Computed values

Crystal, Symmetry, Case, Theory, Remark, Specific surface energy [J/m^2]
Y3CuSiS7, P63, (10-11) surface, r2SCAN meta-GGA, -, 0.7
V20PdSi4C7, Cmm2, (011) surface, r2SCAN meta-GGA, -, 2.5
(110) Zr3S surface, P42/n, -, r2SCAN meta-GGA, -, 1.6
Na2CO3, P63/mmc, (11-23) surface, r2SCAN+rVV10, -, 0.5
(111) Sr2CuSi3 surface, Fmmm, -, r2SCAN meta-GGA, -, 0.9
(001) Hf2SiPTe2 surface, P-4m2, -, r2SCAN+rVV10, -, 0.2
(213) AgCu2AsTe4 surface, I-42m, -, r2SCAN+rVV10, -, 0.5
(131) FeIr5 surface, Cmmm, -, r2SCAN meta-GGA, -, 2.4
ZrOs2, P63/mmc, (20-23) surface, r2SCAN meta-GGA, -, 2.9
(10-2) La6Au2N surface, P21/c, -, r2SCAN meta-GGA, -, 0.8
(0001) Nb2Mn3Al surface, P63/mmc, -, r2SCAN meta-GGA, -, 2.2
(010) ordered PbIn1.875Al0.125O5 surface, Cm, -, r2SCAN meta-GGA, -, 0.8
(111) LaScIr surface, P4/nmm, -, r2SCAN+rVV10, -, 1.3
(100) VSe2I2 surface, C2/m, -, r2SCAN+rVV10, -, 0.2
LiMg2Ga, Fm-3m, (110) surface, r2SCAN meta-GGA, -, 0.7
(170) Hg2InBr surface, Cmcm, -, r2SCAN+rVV10, -, 0.4
(201) K2MnV2O7 surface, P-421m, -, r2SCAN+U, perhaps lowered by a distortion, 0.5
(0001) Ta5P6 surface, P63/mcm, -, r2SCAN meta-GGA, -, 1.3
(10-10) Sr9Sn3O2 surface, P-3m1, -, r2SCAN meta-GGA, -, 0.6
(211) ZrTaTc2 surface, Fm-3m, -, r2SCAN meta-GGA, -, 2.9
(11-20) BaAl2Si2 surface, P-3m1, -, r2SCAN meta-GGA, -, 0.7
(001) monoclinic tungstic oxide surface, P21/c, -, r2SCAN+rVV10, -, 0.6
(110) Pd5Zn2As surface, Pbam, -, r2SCAN meta-GGA, -, 1.2
Lu2In, P63/mmc, (21-30) surface, r2SCAN+rVV10, -, 1.3
(105) La3Co4Si4 surface, Immm, -, r2SCAN meta-GGA, -, 1.3
(20-21) ZrCoSn surface, P-62m, -, r2SCAN meta-GGA, -, 1.6
SrCu4Au8, I4/mmm, (100) surface, r2SCAN meta-GGA, -, 1.0
(10-11) Sc2MnNi3 surface, P63/mmc, -, r2SCAN meta-GGA, -, 1.9
MgNb2O6 (magnesium metaniobate), P42/mnm, (201) surface, r2SCAN meta-GGA, -, 1.2
DyCu2Ge2, I4/mmm, (104) surface, r2SCAN meta-GGA, -, 1.2
cadmoindite (cadmium thioindate), -, (210) surface, r2SCAN+rVV10, -, 0.8
Ag2Ga2Te3Se, C2, (30-1) surface, r2SCAN+rVV10, -, 0.4